Compound; Symmetry; Method; Reflectance (450 nm) [%]; Reflectance (550 nm) [%]; Reflectance (633 nm) [%]; Reflectance (650 nm) [%]
La2Au3Al4Ge; P-4m2, tetragonal; r2SCAN meta-GGA; 53; 53; 51; 51
CuAu3; Pm-3m; r2SCAN meta-GGA; 43; 58; 75; 78
BaIr2AsP; I4mm, tetragonal; r2SCAN meta-GGA; 34; 37; 40; 41
CoPd3Te8; C2/m, monoclinic; r²SCAN+rVV10; 64; 67; 69; 69